Calculated properties

SiH overlayer on Mo(111), in-plane cell area 1.2 nm²; rev-vdW-DF2; work function at a coverage of 13.3 per nm² 4.53 eV; mean atoms-in-molecules (Bader) net charge per adsorbate at 13.3 per square nanometre -0.16 e; work function at a coverage of 14.1 per nm² 4.41 eV; mean atoms-in-molecules (Bader) net charge per adsorbate at 14.1 per square nanometre -0.15 e
breakup of adsorbed Al(CH3CH(CH2)CH3)F into surface-bound AlF and CH3CH(CH2)CH3 fragments on the Al/Ni-terminated (110) face of NiAl; optB88-vdW//rev-vdW-DF2 (remark: the same calculation in rev-vdW-DF2 missed its lab check); energy barrier for the surface reaction from the adsorbed initial state 0.88 eV
an adlayer of atomic Br on W(110), 1.14 nm² cell; RPBE//rev-vdW-DF2; E_f per adsorbate at 0.9 nm⁻² (average, referenced to Br2(g)) -2.18 eV; E_f per adsorbate at 2.6 nm⁻² (average, referenced to Br2(g)) -2.19 eV; E_f per adsorbate at 3.5 nm⁻² (average, referenced to Br2(g)) -2.19 eV; E_f per adsorbate at 5.3 nm⁻² (average, referenced to Br2(g)) -2.09 eV; E_f per adsorbate at 7.0 nm⁻² (average, referenced to Br2(g)) -1.93 eV; E_f per adsorbate at 7.9 nm⁻² (average, referenced to Br2(g)) -1.77 eV
otherwise H-terminated Si(110), reaction GeH3* + H* → GeH2* + H2(g) (elimination from an adsorbed fragment; the group's H leaves with the other site's H) at two bonded surface atoms (Si-GeH3 and Si-H), A = 1.25 nm² per surface cell; HSE06-D3(BJ)//r²SCAN+rVV10 (remark: not checked against measurements; may be too high, as the path was followed without spin); reaction barrier 2.36 eV; overall reaction barrier, maximum energy rise from any state to a subsequent state, including product desorption 2.41 eV